[LAK on r²SCAN geometries] reduced-density amorphous InGaZnO4 (ρ = 5.24 g cm⁻³), O atom (bonded to 2 In and 2 Zn; 3.04 Å from the defect) at an O vacancy holding two H (charge 0; as two H on metals; the missing O was bonded to 2 Ga and 1 Zn; nearest metals Ga at 1.7 Å, Ga at 1.9 Å, Zn at 3.4 Å, In at 3.9 Å and Ga at 4.1 Å) (remark: such values missed their lab check; a learned potential made the glass): quadrupole coupling C_Q of ¹⁷O = 3.45 MHz